DFT results

crystal	space group	theory	theoretical band gap [eV]	measured
hexagonal SnSe (tin selenide)	#186	r2SCAN+rVV10+SOC	0.2	SnSe (orthorhombic, Pnma): band gap 0.9 eV